First-principles data

compound & space group & method & remark & transverse sound velocity vt of the polycrystalline aggregate [km/s] & elastic Debye temperature θD [K] \\
\hline
BaMn2SbAs & I4mm & DFT-PBEsol & not the ground state & 2.391 & 285.3 \\
ordered YSb0.75As0.25 & Pm-3m & PET-OMAD-S (machine-learned potential) & - & 2.473 & 270.9 \\
In4Bi3Sb & P-43m & DFT-PBEsol & - & 1.503 & 150.2 \\
CdHg3Zn2Se6 & Cm & Stillinger-Weber (force field) & - & 1.809 & 203.4 \\
MgSeO4 & Pmn21 & DFT-PBEsol & - & 3.188 & 462.8 \\
Rb2NaInCl4 & P2/m & DFT-PBEsol & - & 1.664 & 176.8 \\
ordered PbSe1.25S0.75 & Cm & PET-OMat-S (machine-learned potential) & - & 1.497 & 161.9 \\
L11 AuCu & - & DFT-PBEsol & - & 1.585 & 219.2 \\
MnCr3Al2B4 & Cm & PET-OMat-S (machine-learned potential) & - & 5.059 & 792.7 \\
RuPtCuAl & Pmmm & DFT-HSE06 & - & 2.645 & 372.9 \\
HgZnCdSe3 & Cc & PET-OMat-S (machine-learned potential) & - & 1.731 & 190.4 \\
Cu2CdSiS2TeSe & P1 & MACE-MPA-0 (machine-learned potential) & - & 2.073 & 244.5 \\
Ba2AgAuAsP & Cm & PET-OMat-S (machine-learned potential) & - & 2.052 & 225.1 \\
CsRbTe & F-43m & DFT-PBEsol & - & 1.150 & 101.7 \\
PbCd3SeS3 & Cm & SevenNet-0+D3(BJ) (machine-learned potential) & - & 1.224 & 136.0 \\
Ba2SrMg6N6 & P-31m & PET-OMat-S+D3(BJ) (machine-learned potential) & - & 3.997 & 530.2 \\